Relaxed structures from a DFT study of interstitial Na in In3AlAs4 (P-43m)

They can include metastable forms and reference structures, such as a clean host or a free molecule. Learned potentials proposed many of the starting structures, and made any amorphous part.

A periodic cell (Al6As24In18Na, charge +1), relaxed in r2SCAN+rVV10:
49
Lattice="-5.9727 -5.9727 5.9727 -5.9727 5.9727 5.9727 -5.9727 0 -11.9455" pbc="T T T"
As -7.4 1.43 -7.398
In -9.102 -2.856 -6.14
In -8.961 2.99 -5.98
Al -6.006 0.006 -5.937
As -10.469 -4.554 -4.551
As -7.404 -1.485 -4.541
As -10.504 1.424 -4.548
As -4.543 1.427 -4.544
As -13.347 4.55 -4.532
In -11.953 -3.02 -3.02
In -8.94 -0.005 -3.012
In -2.939 0.039 -3.008
In -11.967 2.943 -2.999
In -5.804 -2.854 -2.845
As -10.461 -1.5 -1.495
As -7.398 1.426 -1.454
As -13.401 1.415 -1.421
As -4.43 -1.322 -1.329
As -10.608 4.433 -1.322
Al -11.859 -0.098 -0.092
In -8.936 -3.03 -0.013
Al -17.896 0 -0.001
Al -5.996 0.033 0.026
In -8.924 2.943 0.034
As -13.381 -1.426 1.434
As -7.425 -1.432 1.409
As -10.528 1.421 1.447
As -4.547 1.459 1.425
As -7.39 4.547 1.42
Na -13.477 1.541 1.535
In -6.001 -3.005 2.942
In -2.965 0.043 2.945
In -11.934 -2.98 2.982
In -8.966 -0.016 2.988
In -5.97 2.998 2.99
In -15.066 -0.166 3.115
As -4.642 -1.324 4.429
As -10.514 -1.434 4.539
As -13.361 1.413 4.49
As -7.412 1.435 4.522
As -4.543 4.539 4.544
As -7.381 -4.531 4.556
In -8.96 -2.982 5.962
Al -11.94 -0.001 5.953
Al -6.009 0.03 5.988
In -8.917 2.97 6.005
As -7.405 -1.437 7.401
As -10.51 1.421 7.393
In -8.971 -0.02 8.953
